Computed values

AlIn2Ga2P5 (I-4m2) / r2SCAN+rVV10 / E_form: -0.5 eV atom⁻¹
MgO (magnesium monoxide) (F-43m) / MACE-MPA-0 (machine-learned potential) / E_form: -2.7 eV atom⁻¹ [measured: MgO (periclase, Fm-3m): formation enthalpy -143.84 kcal/mol]
Ta2NbN3 (Imm2) / DFT (PBEsol) / E_form: -1.4 eV atom⁻¹
monoclinic gallium monotelluride (C2/m), sheet, 1L / SevenNet-0+D3(BJ) (machine-learned potential) / E_form: -0.2 eV atom⁻¹
Ag2PbSiS4 (Aem2) / DFT (PBEsol) / E_form: -0.3 eV atom⁻¹
Mg5Cd2Se7 (Immm) / MS2 (remark: doubtful: it includes the strain energy of another functional's geometry) / E_form: -1.1 eV atom⁻¹
Hf3Ge3N8 (Imm2) / DFT (PBE) (remark: doubtful: it includes the strain energy of another functional's geometry) / E_form: -0.7 eV atom⁻¹
KNa2AsO4 (I-42m) / r2SCAN+D3(BJ)-ATM (remark: doubtful: it includes the strain energy of another functional's geometry) / E_form: -1.9 eV atom⁻¹
ordered In0.6Ga0.2Al0.2P (R3m) / PET-OMat-S (machine-learned potential) / E_form: -0.3 eV atom⁻¹
ordered BaZr0.5Ti0.5O3 (Pmm2) / SevenNet-0 (machine-learned potential) / E_form: -3.2 eV atom⁻¹
Al4PAs2Sb (R3m) / MACE-MPA-0 (machine-learned potential) / E_form: -0.4 eV atom⁻¹
La3Co4Sn13 (Pm-3n) / DFT (PBE) (remark: doubtful: it includes the strain energy of another functional's geometry) / E_form: -0.4 eV atom⁻¹